* HgZnSeS in Cc: r2SCAN+D3(BJ)-ATM direction-averaged hole mass m_h (harmonic mean) 0.181 m₀, HgZnS₂–HgZnSe₂ mixing energy (I4̄2d endmembers as reference) 3.259 meV per atom
* Al₂GaIn₃P₄As₂ in Cm, #8: vdW-DF3-opt1 direction-averaged hole mass m_h (harmonic mean) 0.148 m₀
* BiScSr₂O₆ in R3̄, #148: optPBE-vdW (remark: doubtful) direction-averaged hole mass m_h (harmonic mean) 2.781 m₀
* BeMg3STe3 in R3m: DFT-r2SCAN direction-averaged hole mass m_h (harmonic mean) 0.572 m₀
* Cs₃SO₄F in P4̄3m, #215: vdW-DF2 (remark: doubtful) direction-averaged hole mass m_h (harmonic mean) 2.598 m₀
* La₄O₂Te₃S in Cm, #8: r2SCAN+D3(BJ) direction-averaged hole mass m_h (harmonic mean) 0.484 m₀
* AlB₃P₂As₂ in Cmm2, #35: DFT-r2SCAN direction-averaged hole mass m_h (harmonic mean) 0.268 m₀
* CuBaF₄ in P4/mbm, #127: WC (remark: doubtful) direction-averaged hole mass m_h (harmonic mean) 3.186 m₀
* Ba2SiGeO6 in Fm-3m: DFT-r2SCAN (remark: doubtful) direction-averaged hole mass m_h (harmonic mean) 1.017 m₀
* TePBr in P3m1, #156: DFT (LDA) direction-averaged hole mass m_h (harmonic mean) 0.541 m₀, isotropic shear modulus μ (Hill approximation) 23.21 GPa, E_Hill 57.68 GPa, elastic stiffness constant C11 96.62 GPa, elastic stiffness constant C12 23.59 GPa
* ordered FrCs₁.₅Rb₀.₅H₃ in Cm, #8: DFT-r2SCAN (remark: doubtful) direction-averaged hole mass m_h (harmonic mean) 0.755 m₀
* InNa₅O₄ in C2/m, #12: WC (remark: doubtful) direction-averaged hole mass m_h (harmonic mean) 2.010 m₀